DFT results

amorphous InGaZnO4 with a low mass density of 5.24 g cm⁻³, H atom (neighbours Ga at 1.60 Å (which has 3 O), Zn at 1.93 Å (3 O); nearest O at 2.69 and 2.72 Å) at an O vacancy holding two H (charge +1; as two H on metals; the missing O was bonded to 2 Ga and 2 Zn; nearest metals Ga at 1.8 Å, Zn at 2.1 Å, Ga at 2.7 Å, Zn at 3.0 Å and Zn at 3.6 Å) / DFT-r2SCAN (remark: a learned potential made the glass; the structure isn't a minimum in HSE06; this form is never the stable one in HSE06) / isotropic hyperfine coupling a_iso(¹H): 5.9 MHz / smallest-magnitude eigenvalue of the ¹H hyperfine matrix: 4.4 MHz / A_mid(¹H) (hyperfine principal value of intermediate magnitude): 4.5 MHz / ¹H A-tensor principal value (largest by absolute value): 8.9 MHz